Simulation summary

crystal; system; method; remark; calculated mean energy of the lowest impurity band in the gap (above the valence band edge) [eV]; calculated bottom of the lowest impurity band in the gap (above the valence band edge) [eV]; calculated top of the lowest impurity band in the gap (above the valence band edge) [eV]; filling of the lowest impurity band in the gap [%]; share on Sn of the lowest impurity band in the gap [%]; share on Sn's neighbors of the lowest impurity band in the gap [%]
4H-SiC (P63mc) with a substitutional Sn concentration of 1.3×10²¹/cm³ (2.78% of C lattice sites); periodic array of neutral dopants, site beside 4 Si (hexagonal), at the undoped r2SCAN lattice, site symmetry 3m, no spin-orbit coupling; LAK on r²SCAN geometries; "not checked against measurements; another form is close in energy, and other methods may prefer it; the valence band edge is ill-defined"; 0.42; 0.19; 0.53; 100; 35; 23